Calculated properties

compound  space group  case  functional  remark  result  lab value
V3Ni  Pm-3n  -  r²SCAN  -  DOS within ~0.4 eV of E_F 1.267 states/eV per atom  -
K2SCl4  #139  -  SevenNet-l3i5 (machine-learned potential)  -  volume per atom 31 Å³/atom  -
MoSi2-type Au2Al  -  -  MACE-MPA-0 (machine-learned potential)  -  lowest optical phonon frequency at Γ (imaginary shown as negative) 84.42 1/cm  -
Fr2AsOCl4F  I4mm  -0.8% uniaxial strain along [001]  r²SCAN  without LO-TO splitting  maximum zone-center phonon frequency (no LO-TO splitting) 854 1/cm  -
HfRuCoSi  #216  -  HSE  -  lowest optical phonon frequency at Γ (imaginary shown as negative) 199.6 1/cm  -
beta-As2Te3  R-3m  -  r²SCAN+D3(BJ)  -  theoretical energy gap 0.3 eV  As2Te3 (monoclinic, C2/m): band gap 1.0 eV (0 K)
CaCu4In  #216  -  PBEsol+D3(BJ)  -  ΔH_f -0.2 eV per atom  -
Ti5MoAu2  #115  -  HSE  -  volume per atom 16 Å³/atom  -
In2NP  #156  -0.75% biaxial strain parallel to (0001)  r²SCAN  -  theoretical energy gap 0.0 eV  -
SrTiPt2Al  I-4m2  -  HSE  -  DOS within ~0.2 eV of E_F 0.716 states/eV per atom  -
InSbTe3  Cmc21  -  MS1  doubtful: it includes the strain energy of another functional's geometry  ΔH_f -0.2 eV per atom  -
211 MAX phase Ta2AlC  -  -3% biaxial strain parallel to (11-20)  r²SCAN  -  lowest optical phonon frequency at Γ (imaginary shown as negative) 71.58 1/cm  -
Pb2GeTe2F2  #115  -  HSE  -  theoretical energy gap 0.3 eV  -
1T-HfS2  -  at 2 gigapascals  rVV10  -  lowest optical phonon frequency at Γ (imaginary shown as negative) 144.0 1/cm  -
Rb2PdF3Cl  #38  cell parameters taken from K2PdF3Cl  r²SCAN  -  low-frequency dielectric constant 4  -
La2PtTe  R-3m  -  HISS  -  lowest optical phonon frequency at Γ (imaginary shown as negative) 67.79 1/cm  -